DFT results

In experiments on P2O5 (Fdd2), the formation enthalpy is -3096 kJ/mol for P4O10 (orthorhombic, 298 K). Within r2SCAN+rVV10, o-P2O5 is found to have a formation energy per atom of -2.15 eV per atom.